formula & space group & case & functional & result & lab value \\
\hline
RbGeCl3 & R3m & - & r2SCAN & magnetic moment 0.0 Bohr magnetons per atom & - \\
MgZn2O3 & Imm2 & - & r2SCAN & average LO phonon energy 74 meV & - \\
cubic BiKNa2 & #225 & - & r²SCAN+rVV10 & volume per atom 30 Å3/atom & - \\
tetragonal ordered Mg0.75Zn0.25O & #139 & - & r2SCAN & p-type Fermi level limit above Ev -0.25 eV; E_CBM − E_pin for n-type doping 0.95 eV & - \\
CsSiI3 & R3m & - & r2SCAN & mass per unit volume 4.15 g/cm³; energy above the lowest-energy combination of other phases 129 meV atom⁻¹; cohesive energy (E_coh) 2.63 eV per atom & - \\
cubic MoO3Sr & - & - & r2SCAN & maximum local magnetic moment 0.78 μB; μ_0M_s 0.00 T; magnitude of the spin polarization at the Fermi level 0.0 % & - \\
cubic ordered GaAs0.75P0.25 & #215 & - & r2SCAN & volume per atom 22 Å3/atom & - \\
orthorhombic LiMnO4P & #33 & - & r2SCAN & formation energy -2.4 eV per atom & - \\
cubic BeTe4Zn3 & #215 & - & r2SCAN & mh* along the heaviest direction 0.53 m_0; hole density-of-states effective mass 1.72 m_0; splitting between the top two valence bands at the VBM 0.00 eV; smallest separation ΔE_min to the next band for near-edge hole states 0.00 eV & - \\
monoclinic Cl2FOP & #14 & - & r²SCAN+rVV10 & formation energy -1.7 eV per atom & - \\
face-centered cubic Pb & - & - & r2SCAN & mass per unit volume 11.03 g/cm³; energy above the lowest-energy combination of other phases -1 meV atom⁻¹; cohesive energy (E_coh) 2.82 eV per atom; N(EF) 0.49 per eV per atom & density 11.36 g/cm³ (fcc, 293 K), cohesive energy 2.03 eV per atom (298 K) \\
beta-Ga2O3 & C2/m & - & r2SCAN & magnetic moment 0.0 Bohr magnetons per atom & - \\
tetragonal NbO3Rb & #99 & - & r2SCAN & magnetic moment 0.0 Bohr magnetons per atom & - \\
rhombohedral F3KPd & #167 & - & Exact exchange alone, on PBE+U's orbitals & NN coupling constant JNN from exact exchange alone (AFM > 0, FM < 0) -28.55 meV & - \\
orthorhombic LiMnO4Si & #19 & cutoff: 4.4, rate: 1, voltage: 5.05, barrier: 0.27 & PyBaMM & simulated cell discharge energy normalized to cathode mass 0 Wh/kg; delivered specific capacity of the positive electrode in the modeled cell 0 mAh/g & - \\
tetragonal ordered Ga0.25Al0.75N & #121 & - & r2SCAN & volume per atom 11 Å3/atom & - \\
rhombohedral FeLaNiO6Sr & #146 & - & r2SCAN & magnetic moment 0.5 Bohr magnetons per atom & - \\
trigonal ordered Mg0.5Zn0.5O & #156 & - & r2SCAN & mass per unit volume 4.28 g/cm³; energy above the lowest-energy combination of other phases 53 meV atom⁻¹; cohesive energy (E_coh) 4.47 eV per atom & - \\
rhombohedral perovskite Br3CsGe & - & - & r2SCAN & mass per unit volume 4.03 g/cm³; energy above the lowest-energy combination of other phases -30 meV atom⁻¹; cohesive energy (E_coh) 2.95 eV per atom & - \\